Calculated properties

Calculations on an O atom (bonded to 1 In and 2 Ga at 1.83 to 2.16 Å) in low-density amorphous InGaZnO₄ (4.75 g/cm³) (defect-free, quenched sample 3) with HSE06 on r²SCAN geometries (remark: such values missed their lab check; a learned potential made the glass) yield an electric quadrupole coupling constant C_Q of the O-17 nucleus of 6.16 MHz.
With HSE06 on r²SCAN geometries, we obtain for an O atom (bonded to 1 In, 1 Ga and 2 Zn; 3.34 Å from the defect) at interstitial H (charge +1; as a hydroxyl; nearest metals Ga at 2.4 Å, Zn at 2.5 Å, Zn at 2.6 Å, Zn at 2.8 Å and Ga at 2.9 Å) in amorphous In-Ga-Zn oxide (In:Ga:Zn = 1:1:2) (remark: such values missed their lab check; a learned potential made the glass) an electric quadrupole coupling constant C_Q of the O-17 nucleus of 3.32 MHz.